the reaction cyclo[C(CHCH)CH(O)CHCHCHCH]* + O* → cyclo[C(CHC)CH(O)CHCHCHCH]* + OH* on Ru(10-15) by rev-vdW-DF2 (remark: this method missed its lab check) -> activation energy relative to the separately adsorbed reactants 1.36 eV
one Al atom on free-standing monolayer 1H-WSe2 with O in place of one Se of the upper face, where it lands from below by r2SCAN+rVV10 (remark: the spin state depends on the k-mesh) -> m_Hirshfeld(Al) 0.00 Bohr magnetons, total spin moment of the cell 1 Bohr magnetons